First-principles data

- Ti6Co5Ga (Immm): r²SCAN formation energy -0.4 eV per atom
- RaLa2ZnS5 (I4/mcm): r2SCAN+rVV10 formation energy -2.2 eV per atom
- PbCdAs2O7 (P-1): r²SCAN formation energy -1.4 eV per atom
- Rh3PtB2 (Pm): r²SCAN formation energy -0.3 eV per atom